{"formula": "wurtzite AlN with 8.33% Mg and 8.33% Ti on the cation sublattice", "case": "stress-free, one quasi-random Al40Mg4Ti4N48 cell, single domain", "xc": "r2SCAN+rVV10", "clamped-ion piezoelectric constant e33 [C/m²]": -0.48, "internal-strain part of the piezoelectric constant e33 [C/m²]": 2.31, "clamped-ion elastic constant C33 [GPa]": 434}
{"formula": "[CrF4]2− in water", "case": "square planar, quintet", "xc": "B3LYP-D4/C-PCM with no outer waters", "bond length from Cr to F [Å]": 1.965}
{"formula": "amorphous In-Ga-Zn oxide (In:Ga:Zn = 1:3:2)", "case": "O atom (of a hydroxyl; neighbours Ga at 1.89 Å (which has 5 O), Ga at 1.94 Å (5 O); H at 0.987 Å; 0.99 Å from the defect) at an O vacancy holding two H (charge +2; as one H on metal and a hydroxyl; the missing O was bonded to 1 Ga and 3 Zn; nearest metals Ga at 1.7 Å, Zn at 2.1 Å, Zn at 2.2 Å, Zn at 2.7 Å and Ga at 3.0 Å)", "xc": "HSE06 on r2SCAN geometries", "remark": "such values missed their lab check; a learned potential made the glass; includes a lasting rearrangement of the glass", "quadrupole coupling C_Q of ¹⁷O [MHz]": 7.89, "field-gradient asymmetry η": 0.46}
{"formula": "an isolated pair of neutral Ge and Tl atoms", "case": "lowest electronic state found, spin-unrestricted", "xc": "scalar-relativistic Hartree-Fock", "remark": "unlike r2SCAN's", "net number of unpaired spins (0.35 Å apart)": 3}
{"formula": "La2TeI2", "sg": "R-3m", "case": "r2SCAN structure", "xc": "PBEsol + Boltzmann transport with a constant relaxation time", "remark": "the same calculation in r2SCAN missed its lab check on Hall coefficients for a constant mean free path; without dispersion, so weakly bound layers or chains may lie too far apart; the mean Hall coefficient's sign depends on the scattering that is assumed; so anisotropic that a polycrystal's value can lie far from the mean; numerically unsure, as it hardly conducts in one direction", "ordinary weak-field Hall coefficient at 295 K (negative if electron-like) (field along a) [×10⁻¹⁰ m³/C]": 7.33, "ordinary weak-field Hall coefficient at 295 K (negative if electron-like) (field along c) [×10⁻¹⁰ m³/C]": -1.21, "ordinary weak-field Hall coefficient at 295 K (negative if electron-like) (averaged over directions) [×10⁻¹⁰ m³/C]": 4.49}
{"formula": "one Li atom on free-standing monolayer 1H-MoS2 with one S vacancy in the upper face, at 2% biaxial tension", "case": "at the transition state for passing through", "xc": "r2SCAN+rVV10", "deformation energy of the sheet [eV]": 2.37}
{"formula": "SF6 adsorption on clean P4_2/mnm TiO2(110)", "case": "coverage 0.87 per nm², intact", "xc": "r2SCAN+rVV10", "remark": "not checked against measurements; depends on the slab's thickness", "adsorption energy (negative if bound) [eV]": -0.49}
{"formula": "the aqueous cleavage of the Hf-O bond of Hf(OH)3-OTi(OH)3 (a cluster model of doped or mixed HfO2) by HF2⁻", "case": "3 further explicit waters, etchant at 1 mol/L, a path on which the metal first binds the new group", "xc": "B3LYP-D4/C-PCM", "remark": "this method missed its lab check; another path, with a much lower barrier, may be taken instead; the metal has fewer neighbors than in many solids, so may react far more easily than its film; the metal may hold too few waters; ωB97M-V's barriers on metals are below measured ones; forms with a further bridge, which can be much lower, were left out", "Gibbs energy rise at 25 °C (between the two points that set ωB97M-V's barrier) [kJ/mol]": 62.6}
{"formula": "InGaZnO4 in the amorphous phase", "case": "In atom (neighbours O at 2.04, 2.08, 2.14, 2.15 and 2.31 Å; nearest metal Ga at 2.97 Å; 2.53 Å from the defect) at an O vacancy holding two H (charge +1; as two H on metals; the missing O was bonded to 2 In, 1 Ga and 1 Zn; nearest metals Ga at 2.1 Å, In at 2.2 Å, Zn at 2.3 Å, In at 2.5 Å and Zn at 3.2 Å)", "xc": "LAK on r2SCAN geometries", "remark": "a learned potential made the glass; the structure isn't a minimum in HSE06; the isotropic part lacks core polarization; this form is never the stable one in HSE06", "isotropic ¹¹⁵In hyperfine coupling [MHz]": -54.4, "principal ¹¹⁵In hyperfine value (smallest in size) [MHz]": -52.7, "principal ¹¹⁵In hyperfine value (middle in size) [MHz]": -53.6, "principal ¹¹⁵In hyperfine value (largest in size) [MHz]": -56.9}
{"formula": "bare Si(100), with buckled dimers (p(2×2))", "case": "C atom (bonded to H and 2 C) of intact adsorbed acetylacetone (enol), coverage 0.85 per nm²", "xc": "HSE06 ΔSCF on r2SCAN+rVV10 geometries", "remark": "at best metastable, as a reacted form is lower", "core-level C 1s binding energy (from the vacuum level of the adsorbate-free surface, calibrated to one measured line) [eV]": 289.01}
{"formula": "the gas-phase dissociation IrCp(C2Me2) → Ir(C2Me2) + Cp", "case": "C2Me2: 2-butyne", "xc": "r2SCAN-D4//ωB97X-D3(BJ)", "remark": "not checked against measurements", "bond dissociation energy at 0 K [eV]": 4.71}
{"formula": "an isolated pair of neutral Li and O atoms", "case": "lowest electronic state found", "xc": "scalar-relativistic r2SCAN", "highest occupied orbital energy (0.05 Å apart) [eV]": -2.94, "highest occupied orbital energy (0.07 Å apart) [eV]": -2.87, "highest occupied orbital energy (0.1 Å apart) [eV]": -2.77, "highest occupied orbital energy (0.125 Å apart) [eV]": -2.67, "highest occupied orbital energy (0.15 Å apart) [eV]": -2.61, "highest occupied orbital energy (0.2 Å apart) [eV]": -2.69}
{"formula": "amorphous In-Ga-Zn oxide (In:Ga:Zn = 5:1:6)", "case": "Zn atom (bonded to 4 O; to 5 O without the defect; 3.45 Å from the defect) at an O vacancy holding one H (charge -1; as H on metal; the missing O was bonded to 2 In and 2 Zn; nearest metals In at 1.6 Å, In at 1.9 Å, In at 2.5 Å, Zn at 2.5 Å and Zn at 2.8 Å)", "xc": "LAK on r2SCAN geometries", "remark": "such values missed their lab check; a learned potential made the glass; it may ionize in a larger cell; metals trap two of the electrons, and in HSE06 such forms are almost never as stable as charge +1; includes a lasting rearrangement of the glass", "quadrupole coupling C_Q of ⁶⁷Zn [MHz]": 17.4}
{"formula": "gaseous SnFCl⁻", "case": "doublet, anion of: chlorofluorotin", "xc": "ωB97X-D3(BJ)", "Sn-F distance [Å]": 2.017, "Sn-Cl distance [Å]": 2.494, "Cl-Sn-F angle [degrees]": 96}
{"formula": "zinc-blende AlAs", "sg": "F-43m", "case": "Ge on As's site, charge -1, no free-carrier scattering, 1e20 defects/cm³", "xc": "r2SCAN + T-matrix and Boltzmann transport", "remark": "this method missed its lab check on dopants that give free carriers; the change in the bonds probably reaches beyond the atoms calculated", "mean phonon-defect scattering rate from the mass change alone (0.5 THz) [ns⁻¹]": 1.5e-05, "mean phonon-defect scattering rate from the mass change alone (1 THz) [ns⁻¹]": 0.00026, "mean phonon-defect scattering rate from the mass change alone (1.5 THz) [ns⁻¹]": 0.0016, "mean phonon-defect scattering rate from the mass change alone (2 THz) [ns⁻¹]": 0.0075, "mean phonon-defect scattering rate from the mass change alone (3 THz) [ns⁻¹]": 0.081, "mean phonon-defect scattering rate from the mass change alone (4 THz) [ns⁻¹]": 0.094}
{"formula": "substitutional B at a site 0.3 Å below the Ru(10-11) surface", "xc": "BEEF-vdW on rescaled rev-vdW-DF2 geometries", "remark": "the same calculation in rev-vdW-DF2 missed its lab check on pure metals", "substitution energy (B taken from gaseous BH3 minus 3/2 H2, Ru returned to solid Ru) [eV]": -0.48, "segregation energy (from the like site 4.4 Å deep, negative if this site is favored) [eV]": -1.52}